First-principles data

formula	method	density [g cm⁻³]	mean nearest-neighbour distance [Å]	unit-cell edge length a [Å]	unit-cell edge length c [Å]	average Ti-site bond length (6 nearest neighbors) [Å]	experimental value
layered perovskite strontium orthotitanate	PBEsol	5.093	2.096	3.872	12.49	1.951	density = 4.7 g/cm³, a = 3.884, c = 12.6 Å (K2MgF4 type)